Simulation summary

Ca6S5Se in C2/m, -3% uniaxial strain along [100], other dimensions held / MACE-MPA-0 (machine-learned potential) / elastic strain energy: 7.272 meV atom⁻¹ / uniaxial stress (tension positive): -3.321 GPa
Pb3Sn3S2Se4 in C2, -0.5% biaxial strain parallel to (010) / PET-OMat-S (machine-learned potential) / elastic strain energy: 0.364 meV atom⁻¹ / average in-plane stress (σxx + σyy)/2 (tensile > 0): -0.409 GPa
Sn2GeSi in P-4m2, (001) in-plane biaxial strain of -1.5%, no out-of-plane cell relaxation / DFT (PBEsol) / elastic strain energy: 5.585 meV atom⁻¹ / average in-plane stress (σxx + σyy)/2 (tensile > 0): -2.044 GPa
hexagonal diamond Si in P63/mmc, uniaxially strained by +1% along [0001] / DFT-LDA / elastic strain energy: 1.246 meV atom⁻¹ / uniaxial stress (tension positive): 2.028 GPa
SiSn in P63mc, -1.5% biaxial strain parallel to (0001) / DFT (PBEsol) / elastic strain energy: 5.665 meV atom⁻¹ / average in-plane stress (σxx + σyy)/2 (tensile > 0): -2.300 GPa
rock-salt BaO, -1% biaxial strain parallel to (001) / PET-OMat-S (machine-learned potential) / elastic strain energy: 1.962 meV atom⁻¹ / average in-plane stress (σxx + σyy)/2 (tensile > 0): -1.471 GPa
PdSb2 in Pnnm, uniaxially strained by +2.4% along [010] / PET-OMAD-S (machine-learned potential) / elastic strain energy: 4.286 meV atom⁻¹ / uniaxial stress (tension positive): 2.471 GPa
ZnCo2Nb in Fm-3m, +1.2% biaxial strain parallel to (001) / PET-OMat-S (machine-learned potential) / elastic strain energy: 1.925 meV atom⁻¹ / average in-plane stress (σxx + σyy)/2 (tensile > 0): 1.953 GPa
Zr2N in I41/amd, +3% biaxial strain parallel to (001) / PET-OMat-S (machine-learned potential) / elastic strain energy: 27.58 meV atom⁻¹ / average in-plane stress (σxx + σyy)/2 (tensile > 0): 8.233 GPa
Mg5SSeTe3 in R3m, uniaxially strained by +0.8% along [0001] / DFT (PBEsol) / elastic strain energy: 0.308 meV atom⁻¹ / uniaxial stress (tension positive): 0.421 GPa
Bi2SnSe2Te2 in R3m, (0001) in-plane biaxial strain of +1.6%, no out-of-plane cell relaxation / rVV10 / elastic strain energy: 4.741 meV atom⁻¹ / average in-plane stress (σxx + σyy)/2 (tensile > 0): 1.407 GPa
ZnMgCd4Se5Te in Cm, (001) in-plane biaxial strain of -3%, no out-of-plane cell relaxation / DFT (PBEsol) / elastic strain energy: 18.42 meV atom⁻¹ / average in-plane stress (σxx + σyy)/2 (tensile > 0): -3.765 GPa
Ba3SrC8 in C2, +1.8% shear strain between [100] and [010] / PET-OMAD-S+D3(BJ) (machine-learned potential) / elastic strain energy: 0.736 meV atom⁻¹ / shear stress τ: 0.598 GPa
AgP2 in P21/c, +2% biaxial strain parallel to (100) / DFT (r2SCAN) / elastic strain energy: 6.363 meV atom⁻¹ / average in-plane stress (σxx + σyy)/2 (tensile > 0): 2.639 GPa
Si4C3Ge in I-42m, uniaxially strained by +1% along [110] / vdW-DF3-opt2 / elastic strain energy: 1.175 meV atom⁻¹ / uniaxial stress (tension positive): 3.079 GPa
BiMgO3 in R-3, -2% biaxial strain parallel to (10-10) / DFT-LDA / elastic strain energy: 8.027 meV atom⁻¹ / average in-plane stress (σxx + σyy)/2 (tensile > 0): -4.702 GPa
CdP2 in Pna21, -1.5% uniaxial strain along [010] / PBEsol+D3 / elastic strain energy: 0.958 meV atom⁻¹ / uniaxial stress (tension positive): -0.909 GPa
Bi2S2Te in C2/m, +0.75% uniaxial strain along [100] / r²SCAN+D3(BJ) / elastic strain energy: 0.295 meV atom⁻¹ / uniaxial stress (tension positive): 0.446 GPa
CaClI in C2/m, uniaxially strained by -3% along [001] / r²SCAN+D3(BJ) / elastic strain energy: 3.159 meV atom⁻¹ / uniaxial stress (tension positive): -0.979 GPa
In2Al2N3Sb in Pm, +3% biaxial strain in the (100) plane, other dimensions held / PET-OMat-S (machine-learned potential) / elastic strain energy: 19.61 meV atom⁻¹ / average in-plane stress (σxx + σyy)/2 (tensile > 0): 5.778 GPa
Cs2SeI4 in I4/mmm, +1.2% biaxial strain in the (001) plane / DFT (r2SCAN) / elastic strain energy: 0.561 meV atom⁻¹ / average in-plane stress (σxx + σyy)/2 (tensile > 0): 0.135 GPa
rutile GeO2, +2% [001] uniaxial strain, lateral dimensions fixed / DFT (PBEsol) / elastic strain energy: 5.875 meV atom⁻¹ / uniaxial stress (tension positive): 9.886 GPa
O1-NiO2, uniaxially strained by +0.8% along [1-100] / r²SCAN+D3(BJ) / elastic strain energy: 0.658 meV atom⁻¹ / uniaxial stress (tension positive): 2.797 GPa
MgO, (110) in-plane biaxial strain of +3.6%, no out-of-plane cell relaxation / BEEF-vdW / elastic strain energy: 26.91 meV atom⁻¹ / average in-plane stress (σxx + σyy)/2 (tensile > 0): 11.85 GPa
Hg3ZnSeTe3 in Pmm2, +2.4% biaxial strain in the (001) plane, other dimensions held / DFT (r2SCAN) / elastic strain energy: 10.32 meV atom⁻¹ / average in-plane stress (σxx + σyy)/2 (tensile > 0): 2.023 GPa
Al3Rh2Ti in P4/mmm, +0.75% biaxial strain parallel to (001) / PET-OMat-S (machine-learned potential) / elastic strain energy: 1.133 meV atom⁻¹ / average in-plane stress (σxx + σyy)/2 (tensile > 0): 1.655 GPa
ZrCs2Cl6 in P-3m1, uniaxially strained by +1.5% along [1-100] / DFT (PBEsol) / elastic strain energy: 0.488 meV atom⁻¹ / uniaxial stress (tension positive): 0.340 GPa
t-HfO2, uniaxially strained by +4.5% along [001] / MACE-MPA-0 (machine-learned potential) / elastic strain energy: 15.19 meV atom⁻¹ / uniaxial stress (tension positive): 8.792 GPa
cubic perovskite HgCsF3 in Pm-3m, -3.6% biaxial strain parallel to (111) / DFT (PBEsol) / elastic strain energy: 9.989 meV atom⁻¹ / average in-plane stress (σxx + σyy)/2 (tensile > 0): -2.133 GPa
c-Zr3N4 in I-43d, +0.5% biaxial strain parallel to (110) / DFT (PBEsol) / elastic strain energy: 0.787 meV atom⁻¹ / average in-plane stress (σxx + σyy)/2 (tensile > 0): 2.315 GPa
MgZn4Se3Te2 in R3m, +2% biaxial strain in the (0001) plane, other dimensions held / DFT (r2SCAN) / elastic strain energy: 7.737 meV atom⁻¹ / average in-plane stress (σxx + σyy)/2 (tensile > 0): 2.285 GPa
BiInRb2I6 in R-3, -1.2% biaxial strain parallel to (11-20) / DFT (PBEsol) / elastic strain energy: 0.665 meV atom⁻¹ / average in-plane stress (σxx + σyy)/2 (tensile > 0): -0.192 GPa